Calculated properties

Within r2SCAN-D4//ωB97X-D3(BJ), the gas-phase dissociative electron attachment e⁻ + NiCl2(OMe2) → NiCl(OMe2) + Cl⁻ (remark: not checked against measurements) is found to have a thermochemical threshold Eth(0 K) of 0.04 eV. Within ωB97M-V//ωB97X-D3(BJ), the gas-phase dissociative electron attachment e⁻ + Al(CH2Ph)Cl2 → Al(CH2Ph)Cl + Cl⁻ (remark: not checked against measurements) is found to have a thermochemical threshold Eth(0 K) of 1.55 eV. Within B2GP-PLYP-D3(BJ)//ωB97X-D3(BJ), the electron-induced loss of a singly charged oxygen cation from gas-phase VO(OH)3 leaving neutral V(OH)3 and 2 free electrons (remark: not checked against measurements) is found to have a thermochemical threshold Eth(0 K) of 20.43 eV. Within r2SCAN-D4//ωB97X-D3(BJ), the gas-phase ion-pair formation e⁻ + ZnCl(OEt) → Zn(OEt)⁺ + Cl⁻ + e⁻ (remark: not checked against measurements) is found to have a thermochemical threshold Eth(0 K) of 9.10 eV. Within CCSD(T)//ωB97X-D3(BJ), the electron-induced heterolytic cleavage CHClBr → CClBr⁺ + H⁻ in the gas phase (remark: not checked against measurements) is found to have a thermochemical threshold Eth(0 K) of 11.94 eV. Within B2GP-PLYP-D3(BJ)//ωB97X-D3(BJ), the gas-phase dissociative ionization e⁻ + nHexNH2 → NH2CH2CH2CH2CH2 + C2H5⁺ + 2 e⁻ (parent molecule: hexylamine) (remark: this method's mean absolute error is over its lab check's limit) is found to have a thermochemical threshold Eth(0 K) of 11.72 eV. Within ωB97M-V//ωB97X-D3(BJ), the gas-phase electron-impact dissociative ionization SiN + e⁻ → N⁺ + Si + 2e⁻ (parent molecule: silicon mononitride) (remark: not checked against measurements) is found to have a thermochemical threshold Eth(0 K) of 19.11 eV. the gas-phase dissociative electron attachment e⁻ + SnCl2(NMe2)2 → SnCl(NMe2)2 + Cl⁻ was studied in ωB97M-V//ωB97X-D3(BJ) (remark: not checked against measurements), where its thermochemical threshold Eth(0 K) equals 0.13 eV. Within ωB97M-V//ωB97X-D3(BJ), the gas-phase DI channel e⁻ + SnOF2 → 2e⁻ + SnF2⁺ + O (remark: not checked against measurements) is found to have a thermochemical threshold Eth(0 K) of 12.86 eV. Within PBE0-D3(BJ)//ωB97X-D3(BJ), the gas-phase dissociative ionization e⁻ + SiMe(NMe2)3 → SiMe(NMe2)2 + NMe2⁺ + 2 e⁻ (remark: not checked against measurements; a ground state's spin is unsure; the ion is taken intact, though it has a lower isomer) is found to have a thermochemical threshold Eth(0 K) of 12.64 eV. the gas-phase dissociative ionization e⁻ + SnHBr3 → SnHBr2⁺ + Br + 2 e⁻ was studied in CCSD(T)//ωB97X-D3(BJ) (remark: not checked against measurements), where its thermochemical threshold Eth(0 K) equals 11.10 eV. Within r2SCAN-D4//ωB97X-D3(BJ), the gas-phase dissociative electron attachment e⁻ + BiPh3 → BiPh2⁻ + Ph (remark: not checked against measurements) is found to have a thermochemical threshold Eth(0 K) of 0.94 eV. the electron-induced heterolytic cleavage TiI4 → TiI3⁺ + I⁻ in the gas phase was studied in CCSD(T)//ωB97X-D3(BJ) (remark: not checked against measurements; some of this molecule's thresholds have a large triples correction), where its thermochemical threshold Eth(0 K) equals 7.67 eV. the gas-phase ion-pair formation e⁻ + SiF3(O2CH) → SiF2(O2CH)⁺ + F⁻ + e⁻ was studied in PBE0-D3(BJ)//ωB97X-D3(BJ) (remark: not checked against measurements), where its thermochemical threshold Eth(0 K) equals 10.64 eV. the electron-induced loss of a singly charged hydrogen cation from gas-phase AlH(OH)2 leaving neutral Al(OH)2 and 2 free electrons was studied in CCSD(T)//ωB97X-D3(BJ) (remark: not checked against measurements), where its thermochemical threshold Eth(0 K) equals 17.28 eV. the gas-phase dissociative electron attachment e⁻ + InMe(SiMe3) → In(SiMe3)⁻ + CH3 was studied in PBE0-D3(BJ)//ωB97X-D3(BJ) (remark: not checked against measurements), where its thermochemical threshold Eth(0 K) equals 0.80 eV. the appearance of Sn⁺ from gas-phase SnS under electron impact (co-products: S + 2 e⁻) was studied in B2GP-PLYP-D3(BJ)//ωB97X-D3(BJ) (remark: not checked against measurements), where its thermochemical threshold Eth(0 K) equals 11.93 eV. the electron-induced loss of a singly charged chlorine cation from gas-phase TaH2Cl2 leaving neutral TaH2Cl and 2 free electrons was studied in ωB97M-V//ωB97X-D3(BJ) (remark: not checked against measurements), where its thermochemical threshold Eth(0 K) equals 18.02 eV. Within CCSD(T)//ωB97X-D3(BJ), gas-phase dissociative electron capture by Zn(allyl) producing allyl⁻ and a free Zn atom (remark: not checked against measurements) is found to have a thermochemical threshold Eth(0 K) of -0.33 eV. Within CCSD(T)//ωB97X-D3(BJ), the gas-phase dissociative ionization e⁻ + SiMe2I2 → SiMe2I⁺ + I + 2 e⁻ (remark: not checked against measurements) is found to have a thermochemical threshold Eth(0 K) of 9.88 eV. Within ωB97M-V//ωB97X-D3(BJ), the electron-induced loss of a singly charged chlorine cation from gas-phase IrH2Cl2 leaving neutral IrH2Cl and 2 free electrons (remark: not checked against measurements) is found to have a thermochemical threshold Eth(0 K) of 16.36 eV. Within r2SCAN-D4//ωB97X-D3(BJ), the gas-phase dissociative electron attachment e⁻ + WO2(OMe)2 → WO2(OMe)⁻ + OCH3 (remark: not checked against measurements) is found to have a thermochemical threshold Eth(0 K) of 2.70 eV. Within CCSD(T)//ωB97X-D3(BJ), the gas-phase DEA pathway from NiBr(NH2) to the fragment anion NH2⁻ and its neutral counterpart NiBr (remark: not checked against measurements) is found to have a thermochemical threshold Eth(0 K) of 2.40 eV. the gas-phase dissociative ionization e⁻ + AlCl2(Me-amd) → AlCl(Me-amd)⁺ + Cl + 2 e⁻ (Me-amd: N,N'-dimethylacetamidinato) was studied in B2GP-PLYP-D3(BJ)//ωB97X-D3(BJ) (remark: not checked against measurements), where its thermochemical threshold Eth(0 K) equals 10.81 eV. Within CCSD(T)//ωB97X-D3(BJ), the gas-phase DI channel e⁻ + TaOF → 2e⁻ + TaF⁺ + O (remark: not checked against measurements; a large triples correction) is found to have a thermochemical threshold Eth(0 K) of 15.54 eV. Within ωB97M-V//ωB97X-D3(BJ), the ionizing electron–Lu(OH)2 collision in the gas phase that yields the Lu(OH) cation, a neutral OH fragment and 2 free electrons (remark: not checked against measurements) is found to have a thermochemical threshold Eth(0 K) of 11.13 eV. the gas-phase dissociative ionization e⁻ + SiF3(OMe) → SiF2(OMe)⁺ + F + 2 e⁻ was studied in r2SCAN-D4//ωB97X-D3(BJ) (remark: not checked against measurements), where its thermochemical threshold Eth(0 K) equals 14.86 eV. the gas-phase dissociative ionization e⁻ + BH3(SMe2) → BH3 + Me2S⁺ + 2 e⁻ was studied in CCSD(T)//ωB97X-D3(BJ) (remark: not checked against measurements), where its thermochemical threshold Eth(0 K) equals 9.69 eV. Within r2SCAN-D4//ωB97X-D3(BJ), the ionizing electron–Co(CO)2(NO)(PH3) collision in the gas phase that yields the Co(CO)(NO)(PH3) cation, a neutral CO fragment and 2 free electrons (remark: not checked against measurements) is found to have a thermochemical threshold Eth(0 K) of 9.29 eV. TaClBr2⁻ formation by electron attachment to gas-phase TaClBr3 with loss of a neutral bromine atom was studied in r2SCAN-D4//ωB97X-D3(BJ) (remark: not checked against measurements), where its thermochemical threshold Eth(0 K) equals 2.37 eV. the gas-phase dissociative ionization e⁻ + HfMe(OMe) → Hf(OMe) + CH3⁺ + 2 e⁻ was studied in ωB97M-V//ωB97X-D3(BJ) (remark: not checked against measurements), where its thermochemical threshold Eth(0 K) equals 12.67 eV. the gas-phase ion-pair formation e⁻ + Si(nPr)F2 → SiF2⁻ + nPr⁺ (rearranged) + e⁻ was studied in ωB97M-V//ωB97X-D3(BJ) (remark: not checked against measurements), where its thermochemical threshold Eth(0 K) equals 8.35 eV.